the carbon-depositing step CH₃C* → CH₃* + C* on the (110) face of molybdenum was studied in r²SCAN+rVV10//rev-vdW-DF2 (remark: not checked against measurements), where its reaction energy (each species adsorbed separately) equals -0.16 eV.
The reaction O-H* + Mo(NtBu)2(NMe2)2 → O-Mo(NtBu)2(NMe2)* + HNMe2 (Mo(NtBu)2(NMe2)2 = bis(tert-butylimido)bis(dimethylamido)molybdenum) at a full inhibitor layer of ethanol (bound by EtOH + OH* → C2H5O* + H2O; 5.4 per nm²) on a-Al₂O₃ with a surface OH coverage of 7.2 per nm² (cell footprint 1.11 nm²) was studied in rev-vdW-DF2//r²SCAN+rVV10 (remark: not checked against measurements; a surface atom is drawn up, over an unknown barrier; one patch of a glass that a learned potential made; the separated products may be too high; the slab has a lower form), where its reaction energy (from the separated reactants to the separated products) equals 1.29 eV.
Within optB88-vdW//rev-vdW-DF2, SiH(CH₃)₂* dissociation into SiHCH₃* and CH₃* on Ru(0001) (remark: not checked against measurements; a bond is so stretched that an adsorbate may be little more than its pieces) is found to have a reaction energy (each species adsorbed separately) of -0.36 eV.
The reaction SiH2Cl* → SiH2* + Cl* (decomposition of an adsorbed fragment; the group's Cl moves to a surface Si atom that is three or more bonds from its site, and its Si atom bonds to a surface Si atom that is two bonds from its site) at the two atoms of one dimer (Si-SiH2Cl and Si-Cl) on otherwise clean Si(001)-(2×1) with one subsurface Ge atom directly below the reaction site (cell cross-section 2.36 nm² parallel to the surface) was studied in r²SCAN+rVV10 (remark: not checked against measurements; a state with two lone dangling bonds may have a lower, spin-polarized form), where its reaction energy equals -0.73 eV.
the reaction Al(C2H5)2(Cp)* → Al(C2H5)(Cp)* + C2H5* on Al-terminated γ-TiAl(110) was studied in RPBE//rev-vdW-DF2 (remark: this method puts whole depositions too far uphill), where its reaction energy (each species adsorbed separately) equals -0.41 eV.
Within RPBE//rev-vdW-DF2, the reaction Ru(cyclo[CCHCHCHCHCH])(chd)* → Ru(chd)* + cyclo[CCHCHCHCHCH]* on Al-terminated RuAl(100) (chd: 1,3-cyclohexadiene) (remark: this method puts whole depositions too far uphill) is found to have a reaction energy (each species adsorbed separately) of -0.40 eV.
The reaction Ru(EtCp)2 → C14H17Ru* + H* (by C-H scission; Ru(EtCp)2 = bis(ethylcyclopentadienyl)ruthenium) at a full inhibitor layer of 1,3-dimethylimidazol-2-ylidene (bound by IMe → C5H7N2* + ½ H2; 3.4 per nm²), less one molecule per cell, on clean Cu(111) (cell footprint 1.48 nm²) was studied in optB88-vdW//r²SCAN+rVV10 (remark: not checked against measurements), where its reaction energy (from the separated reactants to the adsorbed products) equals 0.12 eV.
the dissociation of adsorbed SiHCl₂ into adsorbed SiCl₂ and H on Si/Ti-terminated C54 TiSi₂(131) (a < b < c setting) was studied in RPBE//rev-vdW-DF2 (remark: not checked against measurements), where its reaction energy (each species adsorbed separately) equals -0.33 eV.